First-principles data

Rh + Rh system (two neutral atoms in free space), lowest electronic state found, spin-unrestricted
functional: scalar-relativistic r2SCAN
remark: spin-contaminated, so the true ground state's may differ
difference between the numbers of majority- and minority-spin electrons at 0.6 Å: 2

single gas-phase pair of neutral Ag and La atoms, lowest electronic state found, spin-unrestricted
functional: scalar-relativistic LDA
remark: unlike r2SCAN's
difference between the numbers of majority- and minority-spin electrons at 0.6 Å: 4

single gas-phase pair of neutral K and Se atoms, lowest electronic state found, spin-unrestricted
functional: scalar-relativistic r2SCAN
difference between the numbers of majority- and minority-spin electrons at 1.8 Å: 1
difference between the numbers of majority- and minority-spin electrons at 2 Å: 1
difference between the numbers of majority- and minority-spin electrons at 2.2 Å: 1
difference between the numbers of majority- and minority-spin electrons at 2.4 Å: 1

an isolated pair of neutral Se and Ba atoms, lowest electronic state found, spin-unrestricted
functional: scalar-relativistic r2SCAN
difference between the numbers of majority- and minority-spin electrons at 0.3 Å: 2
difference between the numbers of majority- and minority-spin electrons at 0.35 Å: 2
difference between the numbers of majority- and minority-spin electrons at 0.4 Å: 0.00
difference between the numbers of majority- and minority-spin electrons at 0.45 Å: 0.00
difference between the numbers of majority- and minority-spin electrons at 0.5 Å: 2
difference between the numbers of majority- and minority-spin electrons at 0.6 Å: 6

single gas-phase pair of neutral Si and Nb atoms, lowest electronic state found, spin-unrestricted
functional: scalar-relativistic MP2
remark: unlike r2SCAN's
difference between the numbers of majority- and minority-spin electrons at 1.8 Å: 1
difference between the numbers of majority- and minority-spin electrons at 2 Å: 1

single gas-phase pair of neutral H and N atoms, lowest electronic state found, spin-unrestricted
functional: scalar-relativistic r2SCAN
difference between the numbers of majority- and minority-spin electrons at 0.05 Å: 2
difference between the numbers of majority- and minority-spin electrons at 0.07 Å: 2
difference between the numbers of majority- and minority-spin electrons at 0.1 Å: 2
difference between the numbers of majority- and minority-spin electrons at 0.125 Å: 2
difference between the numbers of majority- and minority-spin electrons at 0.15 Å: 2
difference between the numbers of majority- and minority-spin electrons at 0.2 Å: 2

single gas-phase pair of neutral Fe and Co atoms, lowest electronic state found, spin-unrestricted
functional: scalar-relativistic MP2
remark: unlike r2SCAN's
difference between the numbers of majority- and minority-spin electrons at 0.5 Å: 5
difference between the numbers of majority- and minority-spin electrons at 1.3 Å: 1
difference between the numbers of majority- and minority-spin electrons at 1.4 Å: 1
difference between the numbers of majority- and minority-spin electrons at 2 Å: 5

single gas-phase pair of neutral Rh and Pd atoms, lowest electronic state found, spin-unrestricted
functional: scalar-relativistic r2SCAN
difference between the numbers of majority- and minority-spin electrons at 1.2 Å: 3
difference between the numbers of majority- and minority-spin electrons at 1.3 Å: 3
difference between the numbers of majority- and minority-spin electrons at 1.4 Å: 3
difference between the numbers of majority- and minority-spin electrons at 1.5 Å: 3
difference between the numbers of majority- and minority-spin electrons at 1.6 Å: 3
difference between the numbers of majority- and minority-spin electrons at 1.8 Å: 3

single gas-phase pair of neutral Mo and Xe atoms, lowest electronic state found, spin-unrestricted
functional: scalar-relativistic LDA
remark: unlike r2SCAN's
difference between the numbers of majority- and minority-spin electrons at 1 Å: 0.00
difference between the numbers of majority- and minority-spin electrons at 1.3 Å: 2
difference between the numbers of majority- and minority-spin electrons at 1.4 Å: 0.00
difference between the numbers of majority- and minority-spin electrons at 2.2 Å: 4

single gas-phase pair of neutral B and Rh atoms, lowest electronic state found, spin-unrestricted
functional: scalar-relativistic ωB97M-V
remark: unlike r2SCAN's
difference between the numbers of majority- and minority-spin electrons at 0.2 Å: 0.00

single gas-phase pair of neutral P and Rh atoms, lowest electronic state found, spin-unrestricted
functional: scalar-relativistic r2SCAN
difference between the numbers of majority- and minority-spin electrons at 1.8 Å: 0.00
difference between the numbers of majority- and minority-spin electrons at 2 Å: 2

single gas-phase pair of neutral B and Tc atoms, lowest electronic state found, spin-unrestricted
functional: scalar-relativistic r2SCAN
difference between the numbers of majority- and minority-spin electrons at 0.9 Å: 2
difference between the numbers of majority- and minority-spin electrons at 1 Å: 2
difference between the numbers of majority- and minority-spin electrons at 1.1 Å: 2
difference between the numbers of majority- and minority-spin electrons at 1.2 Å: 2
difference between the numbers of majority- and minority-spin electrons at 1.3 Å: 2